Simulation summary

InGaAlAs3 (P3m1), -3% uniaxial strain along [0001]; HSE06; calculated minimum direct band gap 1.070 eV
ScNbP2 (R-3m); PBEsol; E_f -1.18 eV per atom
AlGa2InO6 (R-3), -0.75% (0001) biaxial strain; r²SCAN+D3(BJ)-ATM (remark: without LO-TO splitting); highest-frequency Γ mode without LO–TO splitting 719 cm^-1
CaTiPt2Al (I-4m2); PBEsol; bulk resistivity at room temperature 56.8 uOhm cm